Computed values

r2SCAN predicts that Ir2TiSi (Cmcm) has a mean Bader charge (Ir) of -1.29 e, a mean Bader charge (Ti) of 1.58 e and a mean Bader charge (Si) of 1.01 e.

r2SCAN gives BaPd4As2 (Cmmm) a states at the Fermi level of 0.52 per eV per atom.

r2SCAN+U gives YCoB5O10 (P21/c) an electrons per atom (filled shells, Y 4d) of 1.1, a band centre from the valence band top (filled shells, Y 4d) of -3.46 eV, an electrons per atom (filled shells, Co 3d) of 7.2, a band centre from the valence band top (filled shells, Co 3d) of -2.25 eV, an electrons per atom (filled shells, B 2p) of 1.1 and a band centre from the valence band top (filled shells, B 2p) of -5.78 eV.

r2SCAN predicts that KNaCuP2O7 (P21/c) has a volume of 13.7 Å³ per atom.

r2SCAN gives Hf2ZrPdCu2Al3 (Amm2) an electrons per atom (filled shells, Cu 3d) of 9.6, a band centre from the Fermi level (filled shells, Cu 3d) of -3.59 eV, an electrons per atom (filled shells, Al 3p) of 2.5 and a band centre from the Fermi level (filled shells, Al 3p) of -2.97 eV.

r2SCAN predicts that ErPdGa2 (Cmcm) (remark: metallic, and in good metals electrons carry most of the heat) has a bulk over shear modulus of 1.97, a longitudinal sound speed of 4.42 km/s, a transverse sound speed of 2.43 km/s, a mean sound speed of 2.71 km/s, a Debye temperature of 308 K and a minimum lattice thermal conductivity of 0.75 W/(m K).

r2SCAN gives KH5 (Imm2) an energy above hull of 47 meV/atom, a cohesive energy of 2.14 eV/atom and a density of 1.04 g/cm³.

r2SCAN+rVV10 shifted to the HSE06 gap gives NdTbH2I4 (P-6m2) a refractive index at long wavelengths of 2.30, an electronic permittivity of 5.31, a refractive index at 589 nm of 2.41, a birefringence at long wavelengths of 0.023, a birefringence at 589 nm of 0.036 and a Abbe number of 16.

r2SCAN+U gives Sr2V(BO3)2 (R-3m) a mean Bader basin volume (Sr) of 16.2 Å³, a mean Bader basin volume (V) of 10.1 Å³, a mean Bader basin volume (B) of 1.5 Å³ and a mean Bader basin volume (O) of 13.8 Å³.

r2SCAN gives Cs3WH8 (I-42m) an electron mass (in the ab plane) of 2.2 m_e and an electron mass (along c) of 2.1 m_e.

r2SCAN+U predicts that TlHg2UI6 (R-3) has a sizes of spin moments (with spin-orbit coupling, U) of 1.43 μB.

r2SCAN predicts that La3Cu4P4F2 (I4/mmm) has a colour CIELAB (L*) of 73, a colour CIELAB (a*) of -3, a colour CIELAB (b*) of 5 and a colour CIELAB (C*) of 6.

r2SCAN gives Zr2PtBe2 (P4/mbm) an absorption of a small sphere in water (400 to 700 nm) of 16 μm²/μm³ and an absorption of a small sphere in water (700 to 1350 nm) of 5.4 μm²/μm³.

r2SCAN gives PbPdUO6 (P-31c) a distance to the next valence band of 0.46 eV.

r2SCAN+U gives Sr2CaMnO6 (Pm) a states at the Fermi level of 0.43 per eV per atom.

r2SCAN predicts that Ba3InB9O18 (P63/m) has a mean Bader charge (Ba) of 1.70 e, a mean Bader charge (In) of 2.08 e, a mean Bader charge (B) of 2.41 e and a mean Bader charge (O) of -1.61 e.